Crystal & Symmetry & Case & Functional & Remark & Result \\
\hline
gas-phase dissociative electron attachment e⁻ + MeNHNH2 → CH3NNH2 + H⁻ & - & parent molecule: methylhydrazine & PBE0-D3(BJ)//ωB97X-D3(BJ) & not checked against measurements & thermochemical onset at 0 K 2.55 eV \\
Si$_4$O$_5$N$_2$ in the amorphous state & - & reaction Si-N + NH3 → Si-NH2 + H-N of one molecule with one Si-N bond, for one representative 1.71 Å Si–N bond, attacked Si coordinated by 4 N, leaving N by 3 Si, at 113° and 129° to the breaking bond & r²SCAN+rVV10 & a learned potential made the glass; other bonds change too; rough, as the saddle's unstable mode wasn't resolved; the attacked bond doesn't fully break & ZPE correction to the barrier measured from the separated reactants (free gas and empty glass) 0.13 eV \\
amorphous indium gallium zinc oxide with an atomic ratio of In:Ga:Zn = 1:3:6 & - & O atom (bonded to 1 Ga and 2 Zn; 3.12 Å from the defect) at an O vacancy holding one H (charge -1; as H on metal; the missing O was bonded to 1 Ga and 3 Zn; nearest metals Zn at 1.4 Å, Zn at 1.4 Å, Zn at 1.6 Å, Zn at 3.4 Å and Zn at 3.4 Å) & r2SCAN & not checked against measurements; a learned potential made the glass; metals trap two of the electrons, and in HSE06 such forms are almost never as stable as charge +1; without the cell's charged background, about 0.2 eV higher per unit of positive charge; with the core hole its sign may differ & O 1s binding energy shift in the initial-state approximation, relative to the O mean in the pristine film -0.14 eV; change in the atom's initial-state O 1s binding energy on introducing the defect -0.05 eV \\
a stack of WSe2, MoSe2 and WSe2 (bottom to top) in AbA CaC AbA stacking & - & sites lettered from the bottom, anions in capitals, strained to a common lattice & optB86b-vdW & not checked against measurements & lattice constant 3.295 angstrom; interlayer binding energy per unit area per interface 24.82 meV/Å²; ΔV (top vacuum − bottom vacuum) 0.0 mV; 2D polarization P$_z$ (+z upward, normal to the layers) 0.000 pC/m \\
clean tungsten (110) surface & - & reaction Ru(tmm)(CO)3 → Ru(tmm)(CO)2* + CO* (Ru(tmm)(CO)3 = tricarbonyl(trimethylenemethane)ruthenium) at a full inhibitor layer of butanal (bound by butanal → C4H7O* + ½ H2; 4.0 per nm²), less one molecule per cell,, in-plane cell area 1.48 nm² & r²SCAN+rVV10 & the inhibitors move aside, over an unknown barrier & Bader net atomic charge of the reacting Ru at the saddle point 0.43 e; Bader net atomic charge of the reacting C at the saddle point 0.68 e \\
additional vanadium atom in the amorphous Ti$_{42}$C$_{17}$N$_{41}$ matrix & - & geometry-optimized from the largest cavities, site average & RPBE on r²SCAN geometries & not checked against measurements; a learned potential made the glass & incorporation energy with respect to bulk V -0.39 eV \\
CH$_3$Cl(ads) → CH$_3$(ads) + Cl(ads) on CoSi$_2$(110) with mixed Co/Si termination & - & - & r²SCAN+rVV10//rev-vdW-DF2 & the same calculation in rev-vdW-DF2 missed its lab check & forward activation barrier from the adsorbed reactant 1.02 eV; E$_a$,app (from the gas-phase reactant) 0.40 eV \\
Al(N(CH$_3$)$_2$)2(C5H5)* → Al(N(CH$_3$)$_2$)(C5H5)* + N(CH$_3$)$_2$* on Al$_3$Sc(111) (Al/Sc termination) & - & - & harmonic transition-state theory on RPBE//rev-vdW-DF2 & - & log10 k$_f$(200 °C) in s⁻¹ 7.4; log10 k$_f$(300 °C) in s⁻¹ 8.5; log10 k$_f$(400 °C) in s⁻¹ 9.2; log10 k$_b$ (s⁻¹ per site, unit coverages) at 300 °C 4.0; common logarithm of the reaction probability per molecule striking the surface from the gas at 300 °C -11.2 \\
near-interfacial H_i defect in an a-Al$_2$O$_3$/a-SiO$_2$ stack & - & within amorphous SiO$_2$, 0.3 Å off interface 2, attached to 1 O in charge state q = +1, to 1 Al in charge state q = -1 & HSE06 & one site in one model; its depth differs with its charge; this method missed its lab check; includes rebonding & configuration coordinate displacement ΔQ for the +1/-1 transition 13.0 amu^½ Å \\
the reaction SiCl2* → SiCl* + Cl* on Mo(110) precovered with 14.3 Si per nm² & - & 1.12 nm² cell & harmonic transition-state theory on r²SCAN+rVV10//rev-vdW-DF2 & the same calculation in rev-vdW-DF2 missed its lab check on clean surfaces' barriers; the surface itself rearranges; the layer rearranges into a higher form than its reference, and a lower one may exist & log10 k$_f$(200 °C) in s⁻¹ 6.0; log10 k$_f$(300 °C) in s⁻¹ 7.2; log10 k$_f$(400 °C) in s⁻¹ 8.0 \\
hydroxylated monoclinic ZrO$_2$ (-111) surface with a bridging OH density of 4.5 nm⁻² & - & tricarbonyl(trimethylenemethane)ruthenium adsorbed on a full inhibitor layer of butylphosphonic acid (bound by BuPO3H2 + OH* → PC4H10O3* + H2O; 4.5 per nm²), in-plane cell area 1.33 nm² & r²SCAN+rVV10 & not checked against measurements; the reference layer relaxed to a lower form & molecular adsorption energy, E(surface + molecule) − E(surface) − E(molecule) -0.61 eV \\
lone copper (Cu) atom on free-standing pristine monolayer 1H-MoS$_2$, lattice stretched 6% in both in-plane directions & - & - & r²SCAN+rVV10 & this method missed its lab check & maximum binding energy over all sites, relative to the free atom (positive = bound) 2.55 eV; E$_{TS}$ − E$_{free}$ atom for penetration through the sheet -0.51 eV; energy at the most stable site relative to bulk Cu 1.58 eV; formation energy of the pass-through transition state, referenced to bulk Cu 3.62 eV \\
alpha-quartz SiO2 & P3221 & interstitial H next to interstitial O, net spin 1 μB at charge 0 and 0 μB at charge -1, in a metastable form at charge -1 & HISS & this method missed its lab check & (1-/0) CTL above the VBM 3.64 eV; (1-/0) CTL below the CBM 5.34 eV \\
body-centered cubic elemental rubidium & - & r2SCAN-optimized geometry & LAK + Boltzmann transport with a constant mean free path & the same calculation in r2SCAN missed its lab check & normal Hall coefficient at 295 K (low field, negative for n-type conduction) -5.92 ×10⁻¹⁰ m³/C \\
GaAs(110) (initially clean) + 0.7 HF(ads) per nm² & - & removal of one surface atom as GaF(g), 1.35 nm² slab cell & HSE06//r²SCAN+rVV10 & not checked against measurements; an upper bound & removal energy at the easiest site found, with any ligands taken from the surface 2.32 eV \\
gaseous BBr⁺ & - & doublet, cation of: boron monobromide & ωB97X-D3(BJ) & - & zero-point energy E$_{ZP}$ 0.060 eV; vibrational wavenumber in the harmonic approximation 965 cm-1 \\
pair of neutral Cu and Cd atoms in vacuum & - & lowest-energy state found, μ > 0 for Cd(δ+) polarity & scalar-relativistic r²SCAN & - & dipole moment at a separation of 0.3 Å 0.75 D; dipole moment at a separation of 0.35 Å 0.22 D; dipole moment at a separation of 0.4 Å 1.30 D; dipole moment at a separation of 0.45 Å 2.78 D; dipole moment at a separation of 0.5 Å -0.82 D; dipole moment at a separation of 0.6 Å -0.77 D \\
gas-phase reaction Al(CH3CH2CH2CH2)(CH3)2 → Al(CH3)2 + CH3CH2CH2CH2 & - & - & a collision-limit estimate on ωB97M-V//PBE0-D3(BJ) with Lindemann falloff & not checked against measurements & log10(k$_{max}$ / s⁻¹) at 300 °C in 100 Pa N$_2$, with k$_{max}$ an upper bound on the rate constant -11.0 \\
HfZrO4 & P21 & B on Hf's site, an ordered alloy, with the pure elements as reservoirs & HSE06 & a hybrid suits this metal reservoir poorly; not checked against measurements & formation energy for E$_F$ in the middle of the band gap 5.47 eV; stable charge state q at midgap E$_F$ -1 e; charge-state +3 formation energy (E$_F$ at the VB maximum) 4.05 eV; charge-state +2 formation energy (E$_F$ at the VB maximum) 4.88 eV; charge-state +1 formation energy (E$_F$ at the VB maximum) 5.72 eV; charge-state -1 formation energy (E$_F$ at the VB maximum) 8.34 eV \\
gas-phase dissociation Fe(chd)(CO)2 → Fe(CO)2 + chd & - & chd: 1,3-cyclohexadiene & B2GP-PLYP-D3(BJ)//ωB97X-D3(BJ) & not checked against measurements; a ground state's spin is unsure; spin-contaminated & bond dissociation energy at 0 K 2.50 eV \\
the aqueous cleavage of the Ga-P bond of GaCl2(H2O)-PH2 (a cluster model of GaP) by HBr & - & 3 further explicit waters, etchant at 1 mol/L, its parts already together, a path on which the metal first binds the new group & PBE0-D3(BJ)/SMD//B3LYP-D4 & this method missed its lab check; in ωB97M-V/SMD it lies below a neighboring minimum, so is no barrier from that side; includes the metal's uptake of water; the metal may hold too few waters & TS3 free energy vs. free reactants (Ga-P bond rupture, 25 °C) -6.6 kJ/mol \\
InGaZnO$_4$ in the amorphous state & - & O atom (bonded to 1 In, 1 Ga and 1 Zn at 1.89 to 2.07 Å), defect-free, melt-quenched sample 6 & HSE06 on r²SCAN geometries & such values missed their lab check; a learned potential made the glass & oxygen-17 quadrupolar coupling C_Q 5.16 MHz \\
CaF2 & Fm-3m & interstitial Li & r2SCAN & the guest may have taken a host atom's site; this charge state isn't settled; may be far off, from a poor partition & Bader charge of the Li atom in charge state -1 0.85 e \\
zinc-blende indium monoarsenide & F-43m, cubic & point defect C$_{As}$, -1 charge state, 1 × 10²⁰ defects per cm³, excluding phonon scattering by free carriers & HSE06 (partly with r²SCAN force constants) + T-matrix and Boltzmann transport & the same calculation in r2SCAN missed its lab check on dopants that give free carriers; the defect's scattering is probably a little low & ⟨τ$_{ph}$-def⁻¹⟩ at 0.5 THz (IFC perturbation only) 0.017 ns⁻¹; ⟨τ$_{ph}$-def⁻¹⟩ at 1 THz (IFC perturbation only) 0.68 ns⁻¹; ⟨τ$_{ph}$-def⁻¹⟩ at 1.5 THz (IFC perturbation only) 15 ns⁻¹; ⟨τ$_{ph}$-def⁻¹⟩ at 2 THz (IFC perturbation only) 66 ns⁻¹ \\
orthorhombic tritantalum pentanitride & - & point defect Mo$_{i}$ & r²SCAN with HSE06 band edges & a lower state may be missing; a further charge may be stable & most positive stable charge 6 e; lower limit of the stable charge states 0.00 e \\
polar orthorhombic (Pca21) Hf$_{0.5}$Zr$_{0.5}$O$_2$ with Gd on 12.5% of the cation sites and compensating vacancies on 3.12% of the O sites & - & (001) layer strained biaxially by +2%, random alloy modelled by a single Hf$_{14}$Zr$_{14}$Gd$_4$O$_{62}$ SQS, no domain walls, long axis as 1 and polarization direction as 3, fluorite taken as the nonpolar reference & r²SCAN+rVV10 & - & frozen-ion piezoelectric constant e33 0.48 C/m²; internal-strain term of e33 -2.18 C/m²; C33 (clamped-ion) 395 GPa \\
Cl at a Ni site of the [1-10] Σ9 (221) symmetric tilt grain boundary in NiAl with the CsCl structure & - & one impurity atom per 0.74 nm² & RPBE & not checked against measurements; the fracture surfaces are metastable; a lower, rearranged form isn't counted; the cut leaves faces that lie above the crystal's plain ones & ΔW$_{sep}$ per solute atom (Rice-Wang), solute at the most stable site of either fracture surface, negative for embrittlement -4.25 eV \\
gas-phase reaction ZrCl4 + NH3 → ZrCl3(NH2) + HCl & - & - & r²SCAN-D4//PBE0-D3(BJ) & not checked against measurements; the saddle lies below the separated products; the barrier from the reactants' complex may be much higher & enthalpy of activation at 298 K (one step, relative to separated reactants) 66.2 kJ/mol \\
gas-phase reaction IrCp(CO)(thf) → IrCp(thf) + CO & - & thf: tetrahydrofuran & a collision-limit estimate on PBE0-D3(BJ) & not checked against measurements & upper bound on log10(k∞/s⁻¹) at 200 °C -13.0; upper bound on log10(k∞/s⁻¹) at 300 °C -7.4; upper bound on log10(k∞/s⁻¹) at 400 °C -3.5 \\
the gas-phase dissociative electron attachment e⁻ + Ni(C2Me2)(CO)2 → Ni(C2Me2)(CO)⁻ + CO & - & C2Me2: 2-butyne & B2GP-PLYP-D3(BJ)//ωB97X-D3(BJ) & not checked against measurements; the double hybrid and the other functionals disagree; spin-contaminated & thermochemical onset at 0 K 2.31 eV \\
CH$_2$NH$_2$ on Al-terminated γ-TiAl(110) & - & - & optB88-vdW//rev-vdW-DF2 & the same calculation in rev-vdW-DF2 missed its lab check & formation energy E$_f$ with respect to gaseous CH$_4$, NH$_3$ and H$_2$ 0.55 eV \\
gas-phase dissociative electron attachment e⁻ + GaMe2(CF3) → GaMe(CF3) + CH3⁻ & - & - & CCSD(T)//ωB97X-D3(BJ) & not checked against measurements & thermochemical onset at 0 K 3.26 eV \\